| compound | case | method | remark | result |
|---|---|---|---|---|
| AsH3 on θ = 0.5 ML O (threefold hollows, 2×1) on Mo(110) | coverage 0.89 per nm², intact | vdW-DF2 | not checked against measurements; at best metastable, as a reacted form is lower in r2SCAN+rVV10 | adsorption energy (negative if bound) -0.45 eV |
| SiH2F2 adsorbed on the (010) surface of NiSi with mixed Ni/Si termination (lattice parameters b < a < c) | - | r2SCAN+rVV10//rev-vdW-DF2 | the same calculation in rev-vdW-DF2 missed its lab check | adsorption energy (negative if bound) -1.06 eV; formation energy (against HF(g), SiH4(g) and H2(g)) -3.66 eV |
| CH4 adsorbed on Si(100)-(2×1), with one H on each dimer atom | coverage 0.85 per nm², intact | RPBE-D3//r2SCAN+rVV10 | not checked against measurements | adsorption energy (negative if bound) -0.13 eV |
| atomic Cl on the Si-terminated C54-TiSi2(111) surface precovered with 17.6 Si atoms/nm² | 1.36 nm² cell | optB88-vdW//rev-vdW-DF2 | the same calculation in rev-vdW-DF2 missed its lab check on clean surfaces; the surface itself rearranges; the layer rearranges into a lower form than its reference; the layer has a lower arrangement that the search missed; the search may have missed a lower arrangement of the layer | adsorption energy (negative if bound) -4.04 eV; change in adsorption energy from the clean surface (positive if weaker) -0.79 eV |
| acetylacetone (enol) adsorbed on Si0.5Ge0.5(100)-(2×1), with one Cl on each dimer atom | coverage 0.82 per nm², intact | r2SCAN+rVV10 | not checked against measurements; one random arrangement of the alloy | adsorption energy (negative if bound) -0.40 eV |
| octafluorocyclobutane adsorbed on hydroxylated monoclinic ZrO2(-111), with 4.5 bridging OH per nm² | coverage 0.75 per nm², intact | r2SCAN+rVV10 | not checked against measurements | adsorption energy (negative if bound) -0.63 eV |
| Ti(OiPr)4 adsorbed on fluorinated α-Al2O3(0001), with 15.3 bridging F per nm² | coverage 0.73 per nm², intact | r2SCAN+rVV10 | not checked against measurements | adsorption energy (negative if bound) -0.82 eV |
| α-cristobalite SiO2(101) (4.9 single silanols per nm²) with adsorbed TiF4 | coverage 0.61 per nm², intact | RPBE-D3//r2SCAN+rVV10 | the same calculation in r2SCAN+rVV10 missed its lab check | adsorption energy (negative if bound) -0.54 eV |
| Hhfac adsorbed on Ru(0001) | Hhfac: hexafluoroacetylacetone (enol) | r2SCAN+rVV10//rev-vdW-DF2 | the same calculation in rev-vdW-DF2 missed its lab check | adsorption energy (negative if bound) -2.85 eV; formation energy (against H2O(g), CH4(g), HF(g) and H2(g)) 7.71 eV |
| CO adsorbed at the bare (110) facet of GaAs | coverage 0.74 per nm², intact | rev-vdW-DF2//r2SCAN+rVV10 | the same calculation in r2SCAN+rVV10 missed its lab check | adsorption energy (negative if bound) -0.38 eV |
| MeNH2 adsorbed on fluorinated monoclinic HfO2(-111), with 18.3 F per nm² | coverage 0.76 per nm², intact | RPBE-D3//r2SCAN+rVV10 | not checked against measurements; the surface is metastable, as it has a lower form; a bond of the surface opens | adsorption energy (negative if bound) -1.29 eV |
| H2O adsorbed on β-Si3N4(10-10) with 4.5 NH2 and 4.5 NH per nm² | coverage 0.76 per nm², intact | HSE06-D3//r2SCAN+rVV10 | not checked against measurements | adsorption energy (negative if bound) -0.59 eV |
| NH3 adsorbed on fluorinated MgO(111), with 13.1 bridging F per nm² | coverage 1.09 per nm², intact | RPBE-D3//r2SCAN+rVV10 | not checked against measurements | adsorption energy (negative if bound) -0.12 eV |
| CH3CH2CH2N(CH3)CH3/θ-CuAl2(001) (Al-terminated) | - | r2SCAN+rVV10//rev-vdW-DF2 | the same calculation in rev-vdW-DF2 missed its lab check | adsorption energy (negative if bound) -1.12 eV; formation energy (against CH4(g), NH3(g) and H2(g)) 3.22 eV |
| Al(NMe2)3 adsorbed on bare anatase TiO2(101) | coverage 0.86 per nm², intact | HSE06-D3//r2SCAN+rVV10 | not checked against measurements; the gap nearly closes, so it's sensitive to the cell and method; counts from the monomer, though the vapour can be largely dimers; at best metastable, as a reacted form is lower in r2SCAN+rVV10 | adsorption energy (negative if bound) -3.34 eV |
| CHF3 adsorbed at the bare (111) facet of Cu2O | coverage 0.81 per nm², intact | HSE06-D3//r2SCAN+rVV10 | not checked against measurements; the surface is metastable, as it has a lower form | adsorption energy (negative if bound) -0.32 eV |
| Al(N(CH3)2)2(dmap) adsorbed on Al/Ni-terminated NiAl(110) | dmap: 1-dimethylamino-2-propoxide | r2SCAN+rVV10//rev-vdW-DF2 | the same calculation in rev-vdW-DF2 missed its lab check | adsorption energy (negative if bound) -2.67 eV; formation energy (against Al(s), CH4(g), H2O(g), NH3(g) and H2(g)) 4.61 eV |
| SiH2(NEt2)2 adsorbed on a free monolayer of MoS2 | coverage 0.72 per nm², intact | rev-vdW-DF2//r2SCAN+rVV10 | not checked against measurements | adsorption energy (negative if bound) -0.68 eV |
| Hf(OMe)4 adsorbed on Co(0001), with a full layer of H in fcc hollows | coverage 1.19 per nm², intact | vdW-DF2 | not checked against measurements; counts from the monomer, though the vapour can be largely dimers | adsorption energy (negative if bound) -0.64 eV |
| AlCl3 adsorbate on Ge(111) with a complete Ge–Cl termination layer | coverage 0.80 per nm², intact | r2SCAN+rVV10 | not checked against measurements; counts from the monomer, though the vapour can be largely dimers | adsorption energy (negative if bound) -0.37 eV |
| TiBr4 adsorbed at the bare (110) facet of RuAl | coverage 1.00 per nm², intact | r2SCAN+rVV10 | this method missed its lab check; partly dissociated, with a bond stretched by over 18%; at best metastable, as a reacted form is lower in r2SCAN+rVV10 | adsorption energy (negative if bound) -3.90 eV |
| RuO4 adsorbed on bare β-Mo2N(001) | coverage 0.69 per nm², intact | vdW-DF2 | the same calculation in r2SCAN+rVV10 missed its lab check; partly dissociated, with a bond stretched by over 18%; the surface is metastable, as it has a lower form | adsorption energy (negative if bound) -8.18 eV |
| SiHCl3(ads) on clean W(110) | coverage 0.88 per nm², intact | rev-vdW-DF2 | the same calculation in r2SCAN+rVV10 missed its lab check; at best metastable, as a reacted form is lower in r2SCAN+rVV10 | adsorption energy (negative if bound) -0.56 eV |